Calculated properties

Al4BiAsSb2 [R3m]; PET-OMAD-S (machine-learned potential) (remark: without LO-TO splitting); highest optical phonon frequency at Γ 341 1/cm